Calculated properties

| formula | space group | functional | states at the Fermi level [per eV per atom] |
|---|---|---|---|
| tetragonal Ni2CaAsP | I4mm | r²SCAN | 0.44 |